Experiment gives InS (Pnnm) a band gap of 2.07 eV (β, orthorhombic, indirect).
Task: estimate the HSEsol result for orthorhombic InS.
Answer: calculated energy band gap 1.51 eV

Q: What does GW (G₀W₀@r²SCAN) give for In3Al2Ga2SbAs6 (Cm)?
A: The calculated energy band gap is 0.93 eV.

Task: estimate the LDA result for HfV3Ga2C2 (P3m1) (on the lattice of HfV3Al2C2).
Answer: DOS within ~0.2 eV of EF 0.501 states/eV per atom

Q: What does PBEsol+D3(BJ) give for BaAlGaB₂O₇ (R3)?
A: The formation enthalpy is -2.63 eV/atom.